## Li3Hf5Co3Ni2Ge5 [C2], temperature: 600, bands: hse06, doping: 21
Boltzmann transport at a constant relaxation time (r2SCAN's bands fitted to HSE06's, with spin-orbit coupling) results
CRTA Seebeck coefficient α at an n-type doping level of 10²¹ cm⁻³ and 600 K: -127 μV/K
conductivity effective mass m*c at 600 K for an electron concentration of 10²¹ cm⁻³: 1.48 m_0
n-type Fermi surface complexity factor Nv*K* (10²¹ cm⁻³, 600 K): 2.1
n-type PF_max (600 K, τ = 10 fs): 30.8 μW/(cm K²)
doping-optimised n-type power factor along the most favourable axis at 600 K for a 10 fs scattering time: 48.6 μW/(cm K²)
n-type power factor anisotropy at 600 K (best-axis peak over worst-axis value at the same doping): 2.3

## NiSiO4 [P-3m1], temperature: 600, bands: hse06, doping: 21
Boltzmann transport at a constant relaxation time (r2SCAN's bands fitted to HSE06's, with spin-orbit coupling) results
CRTA Seebeck coefficient α at an n-type doping level of 10²¹ cm⁻³ and 600 K: -169 μV/K
conductivity effective mass m*c at 600 K for an electron concentration of 10²¹ cm⁻³: 1.64 m_0
n-type Fermi surface complexity factor Nv*K* (10²¹ cm⁻³, 600 K): 3.3
n-type PF_max (600 K, τ = 10 fs): 48.9 μW/(cm K²)
doping-optimised n-type power factor along the most favourable axis at 600 K for a 10 fs scattering time: 73.4 μW/(cm K²)
n-type power factor anisotropy at 600 K (best-axis peak over worst-axis value at the same doping): 1000

## ScRhSe3 [R3c], temperature: 600, bands: hse06, doping: 21
Boltzmann transport at a constant relaxation time (r2SCAN's bands fitted to HSE06's, with spin-orbit coupling) results
CRTA Seebeck coefficient α at an n-type doping level of 10²¹ cm⁻³ and 600 K: -97 μV/K
conductivity effective mass m*c at 600 K for an electron concentration of 10²¹ cm⁻³: 0.82 m_0
n-type Fermi surface complexity factor Nv*K* (10²¹ cm⁻³, 600 K): 3.1
n-type PF_max (600 K, τ = 10 fs): 37.9 μW/(cm K²)
doping-optimised n-type power factor along the most favourable axis at 600 K for a 10 fs scattering time: 40.0 μW/(cm K²)
n-type power factor anisotropy at 600 K (best-axis peak over worst-axis value at the same doping): 1.2

## PtAsP [P213], temperature: 600, bands: hse06, doping: 21
Boltzmann transport at a constant relaxation time (r2SCAN's bands fitted to HSE06's, with spin-orbit coupling) results
CRTA Seebeck coefficient α at an n-type doping level of 10²¹ cm⁻³ and 600 K: -106 μV/K
conductivity effective mass m*c at 600 K for an electron concentration of 10²¹ cm⁻³: 0.67 m_0
n-type Fermi surface complexity factor Nv*K* (10²¹ cm⁻³, 600 K): 4.9
n-type PF_max (600 K, τ = 10 fs): 47.7 μW/(cm K²)
doping-optimised n-type power factor along the most favourable axis at 600 K for a 10 fs scattering time: 47.7 μW/(cm K²)
n-type power factor anisotropy at 600 K (best-axis peak over worst-axis value at the same doping): 1.0

## Ca2BiSbO6 [P21/c], temperature: 600, bands: hse06, doping: 21
Boltzmann transport at a constant relaxation time (r2SCAN's bands fitted to HSE06's, with spin-orbit coupling) results
CRTA Seebeck coefficient α at an n-type doping level of 10²¹ cm⁻³ and 600 K: -85 μV/K
conductivity effective mass m*c at 600 K for an electron concentration of 10²¹ cm⁻³: 1.20 m_0
n-type Fermi surface complexity factor Nv*K* (10²¹ cm⁻³, 600 K): 1.4
n-type PF_max (600 K, τ = 10 fs): 17.8 μW/(cm K²)
doping-optimised n-type power factor along the most favourable axis at 600 K for a 10 fs scattering time: 24.2 μW/(cm K²)
n-type power factor anisotropy at 600 K (best-axis peak over worst-axis value at the same doping): 2.0

## Cs2NiTe2 [Pbam], temperature: 600, bands: hse06, doping: 21
Boltzmann transport at a constant relaxation time (r2SCAN's bands fitted to HSE06's, with spin-orbit coupling) results
CRTA Seebeck coefficient α at an n-type doping level of 10²¹ cm⁻³ and 600 K: -157 μV/K
conductivity effective mass m*c at 600 K for an electron concentration of 10²¹ cm⁻³: 1.20 m_0
n-type Fermi surface complexity factor Nv*K* (10²¹ cm⁻³, 600 K): 4.5
n-type PF_max (600 K, τ = 10 fs): 58.9 μW/(cm K²)
doping-optimised n-type power factor along the most favourable axis at 600 K for a 10 fs scattering time: 173.5 μW/(cm K²)
n-type power factor anisotropy at 600 K (best-axis peak over worst-axis value at the same doping): 141.7